Calculated properties

- amorphous Al50N50, Co_Al, ⟨…⟩ over sites: DFT-HSE06 (remark: this method missed its lab check in oxides; a learned potential made the glass) vertical charge transition level above the VBM, charge -2 to -1 2.61 eV, EC − Et, vertical transition -2 → -1 0.94 eV
- amorphous 63TiO2-21.9Ta2O5-15.1Nb2O5 (mol%): r²SCAN+rVV10 (remark: a learned potential made the glass) gravimetric density 5.345 g/cc, Young's modulus (Y) 92.290 GPa, average cation CN 5.475, average bond length 1.942 angstrom, ΔEf -3.083 eV/atom
- amorphous 77Ta2O5-23La2O3 (mol%): r²SCAN+rVV10 (remark: a learned potential made the glass; this method failed its lab check; its conductivities tend to be low) Allen–Feldman κ at 600 K 0.769 W/m-K
- amorphous Si53B34H13 at 2.191 g/cm³: r²SCAN+rVV10 (remark: a learned potential made the glass) specific heat capacity in the harmonic approximation at 500 K 1.07 kJ/(kg K), specific heat capacity in the harmonic approximation at 600 K 1.13 kJ/(kg K)
- amorphous 44.2SiO2-39.5SrO-16.3La2O3 (mol%): DFT-HSE06 (remark: a learned potential made the glass) calculated bandgap with tail states 5.265 eV
- amorphous Ga18As6Te76: r²SCAN+rVV10 (remark: a learned potential made the glass; its conductivities tend to be high) Cahill-Pohl minimum thermal conductivity at room temperature 0.24 W/m-K, Cahill–Pohl κ_min(T → ∞) 0.25 W/m-K, compressional wave velocity 2.26 km s⁻¹, vT 1.23 km s⁻¹
- amorphous Si69Ba31 oxynitride with 50% N: r²SCAN+rVV10 (remark: a learned potential made the glass; this method failed its lab check; its conductivities tend to be low) κAF(300 K) 0.623 W/m-K, thermal diffusivity coefficient at room temperature 0.350 mm²/s
- amorphous WO3, Sb on W's site, mean over sites: DFT-HSE06 (remark: this method missed its lab check; a learned potential made the glass; only 1 of 6 sites gave a value) vertical charge transition level above the VBM, charge -1 to 0 0.26 eV, EC − Et, vertical transition -1 → 0 3.59 eV
- amorphous 57.1HfO2-23.8Nb2O5-12.2La2O3-6.8SiO2 (mol%): r²SCAN+rVV10 (remark: a learned potential made the glass) specific heat capacity in the harmonic approximation at 500 K 0.409 kJ/(kg K), specific heat capacity in the harmonic approximation at 600 K 0.423 kJ/(kg K)
- amorphous 53.3HfO2-24.4TiO2-11.1La2O3-11.1BaO (mol%): r²SCAN+rVV10 (remark: a learned potential made the glass; this method failed its lab check; its conductivities tend to be low) Allen–Feldman κ at 600 K 0.823 W/m-K
- amorphous Ge40S34Se26: r²SCAN+rVV10 (remark: a learned potential made the glass) ε∞ 6.73, ε(0) 12.0
- amorphous 86.5HfO2-9.4TiO2-4.2Ta2O5 (mol%): r²SCAN+rVV10 (remark: a learned potential made the glass) specific heat capacity in the harmonic approximation at 100 K 0.119 kJ/(kg K), specific heat capacity in the harmonic approximation at 150 K 0.178 kJ/(kg K), specific heat capacity in the harmonic approximation at 200 K 0.224 kJ/(kg K), specific heat capacity in the harmonic approximation at 250 K 0.259 kJ/(kg K), specific heat capacity in the harmonic approximation at room temperature 0.285 kJ/(kg K), specific heat capacity in the harmonic approximation at 400 K 0.318 kJ/(kg K)